{"compound": "AlRu3", "space_group": "Fm-3m", "method": "DFT-r2SCAN", "average volume per atom [A^3/atom]": 13.9}
{"compound": "LiN3", "space_group": "R-3m", "method": "DFT-HSE06", "calculated lowest direct bandgap [eV]": 5.686}
{"compound": "GaMnGe", "space_group": "P4/nmm", "system": "-0.8% uniaxial strain parallel to [100]", "method": "DFT-PBEsol", "density of states N(E) averaged over approximately EF ± 0.2 eV [states/eV per atom]": 0.631, "near-EF spin polarization [%]": -54.41, "highest spin moment of any atom [μB]": 1.772, "total energy per atom referenced to zero strain [meV/atom]": 0.131, "uniaxial normal stress (compression negative) [GPa]": -0.631, "experiment": "unstrained GaMnGe (Cu2Sb type, P4/nmm): ordered moment = 1.66 μB (for Mn, M(I) site)"}
{"compound": "Sc2AsO2", "space_group": "I4/mmm", "method": "DFT-PBEsol", "incompressibility [GPa]": 96}
{"compound": "Ir", "space_group": "I4/mmm", "method": "vdW-DF3-opt1", "density of states N(E) averaged over approximately EF ± 0.2 eV [states/eV per atom]": 1.192, "avg. Fermi velocity vF [10⁵ m/s]": 6.617}
{"compound": "AlCsTe2", "space_group": "I4/mcm", "method": "DFT-r2SCAN", "remark": "doubtful", "me* [m0]": 0.43}
{"compound": "Sn4GeS5", "space_group": "R-3m", "method": "MACE-MPA-0 (machine-learned potential)", "incompressibility [GPa]": 61}
{"compound": "Zn2Ni2Ge", "space_group": "P-3m1", "method": "SevenNet-0 (machine-learned potential)", "lowest optical phonon frequency at Γ (imaginary shown as negative) [1/cm]": 95.69}
{"compound": "Au7Si", "space_group": "Fm-3m", "method": "TM", "density of states N(E) averaged over approximately EF ± 0.2 eV [states/eV per atom]": 0.286}
{"compound": "Ga3AuCa2", "space_group": "Cm", "system": "-2.4% [001] uniaxial strain, lateral dimensions fixed", "method": "MACE-MPA-0 (machine-learned potential)", "total energy per atom referenced to zero strain [meV/atom]": 2.958, "uniaxial normal stress (compression negative) [GPa]": -1.861}
{"compound": "Ga2Pd", "space_group": "Fm-3m", "method": "DFT (LDA)", "lowest optical phonon frequency at Γ (imaginary shown as negative) [1/cm]": 164.7}
{"compound": "La3Ag5MgCa3", "space_group": "Imm2", "method": "DFT-r2SCAN", "density of states N(E) averaged over approximately EF ± 0.4 eV [states/eV per atom]": 0.722, "GH [GPa]": 18.50, "aggregate Young's modulus Y (VRH) [GPa]": 48.90, "highest Γ-point phonon frequency of the simulation cell [1/cm]": 212.5, "mixing energy relative to CaMg2La and CaAg2La in the Fm-3m structure [meV/atom]": 12.92, "Poisson's ratio νH in the Hill approximation": 0.322}
{"compound": "Al2In3P3As2", "space_group": "Imm2", "system": "+2% (001) biaxial strain", "method": "DFT-PBEsol", "remark": "without LO-TO splitting", "ω_max(Γ) [1/cm]": 391}
{"compound": "TaAu3", "space_group": "P-6m2", "method": "DFT-r2SCAN", "phonon-limited in-plane resistivity ρab at room temperature [μΩ·cm]": 13.28, "phonon resistivity ρph parallel to c at room temperature [μΩ·cm]": 25.21, "electron-phonon coupling parameter": 0.461, "electron MFP at room temperature [nm]": 8.060}
{"compound": "NiCu3", "space_group": "R-3m", "method": "optB88-vdW+SOC", "calculated electronic band gap [eV]": 0.00, "experiment": "Cu0.75Ni0.25 (alloy, Fm-3m): band gap = 0 eV (metallic, no gap)"}
{"compound": "Pd2MgAs", "space_group": "Fm-3m", "method": "WC", "incompressibility [GPa]": 120}